formula; system; method; remark; result
methylated a-SiO₂ representing SiOCH, with surface densities of 2.8 nm⁻² for Si-CH₃ and 1.4 nm⁻² for OH; "bis(ethylcyclopentadienyl)ruthenium adsorbed on a full inhibitor layer of bis(dimethylamino)dimethylsilane (bound by SiMe2(NMe2)2 + H* → SiC4H12N* + C2H7N; 0.7 per nm²), surface cell area 1.45 nm²"; transition-state theory on ωB97M-V//r2SCAN+rVV10; "not checked against measurements; one patch of a glass that a learned potential made; the slab may have a lower form; with estimated vibrations"; "Arrhenius E_a for molecular desorption at 250 °C 0.77 eV; log10[k_des,mol (s⁻¹)] at 150 °C 9.1; log10[k_des,mol (s⁻¹)] at 250 °C 10.9; log10[k_des,mol (s⁻¹)] at 350 °C 12.0"
CH₃C adsorbate on the Al/Co-terminated CoAl(110) facet; -; rev-vdW-DF2; -; "net Bader charge of the adsorbate -0.72 e; ΔΦ upon adsorption (1 adsorbate per 0.91 nm²) -0.42 eV; maximum harmonic vibrational wavenumber of the adsorbate 2984 cm⁻¹"
Si₃N₄; primary knock-on nitrogen atom, β-Si₃N₄, 182-atom supercell, T = 0 K, single 20.6 eV recoil event, site not on a 3-fold axis, coordinated by 3 Si, initial velocity ≈3° from directly away from one bonded atom, 54° from the vector to a bonded atom and 93° from [0001], N lying 4.2 Å along and 0.2 Å off the recoil line; r2SCAN molecular dynamics; -; "kinetic energy of the primary knock-on atom at 2.72 fs 17.66 eV; kinetic energy of the primary knock-on atom at 3.44 fs 16.37 eV; kinetic energy of the primary knock-on atom at 5.79 fs 12.44 eV; kinetic energy of the primary knock-on atom at 8.5 fs 9.38 eV; kinetic energy of the primary knock-on atom at 11.61 fs 7.14 eV; kinetic energy of the primary knock-on atom at 17.96 fs 3.58 eV"
single Nb adatom on a pseudomorphic monolayer Nb film on W(110); -; RPBE; "not checked against measurements; the added element's arrangement is assumed"; adatom migration barrier for hopping in the most favorable direction 0.294 eV
the reaction H2* → 2 H* on Ru(0001) precovered with 7.9 O per nm²; 1.02 nm² cell; rev-vdW-DF2; not checked against measurements; reaction energy with each species adsorbed separately -0.09 eV
4H-SiC; interstitial rhodium, M_tot = 2 μ_B at q = +1, M_tot = 1 μ_B at q = 0, metastable state at q = +1; HISS; "other motions may carry the capture; such barriers missed their lab check, and real ones can be far lower"; Marcus barrier for electron capture in charge state +1 1.28 eV
non-crystalline In-Zn oxide of metal composition In:Zn = 1:3; "O atom (neighbours Zn at 1.95 Å (which has 4 O), Zn at 2.13 Å (4 O), In at 2.18 Å (5 O), In at 2.30 Å (6 O); 2.21 Å from the defect) at an O vacancy (charge +2; the missing O was bonded to 1 In and 4 Zn; nearest metals Zn at 2.0 Å, Zn at 2.0 Å, In at 2.3 Å, Zn at 2.8 Å and Zn at 2.9 Å)"; r2SCAN meta-GGA; "not checked against measurements; a learned potential made the glass; without the cell's charged background, about 0.2 eV higher per unit of positive charge; with the core hole its sign may differ"; "initial-state O 1s core-level shift (CLS) from the mean O binding energy in the defect-free film 0.35 eV; initial-state O 1s core-level binding energy shift relative to the same atom in the defect-free structure 1.09 eV"
sapphire (Al₂O₃); oxygen self-interstitial, spin magnetic moments of 1 and 0 μB in charge states +1 and 0, respectively; DD-r2SCAN; "the carrier changes its orbital on the way; from an extrapolated curve; such barriers missed their lab check, and real ones can be far lower"; classical hole-capture energy barrier from the crossing of the configuration-coordinate curves, initial charge 0 0.03 eV